1. zinc-blende InAs [F-43m], Sc on In's site, neutral: r2SCAN (remark: the host's gap nearly or wholly closes in this functional) stretching force constant between Sc and As (the 4 nearest As) 5.4 eV/Å²